compound  space group  case  functional  surface energy [J/m2]
BaTa4O6  P4/mmm  (001) surface  r²SCAN  1.20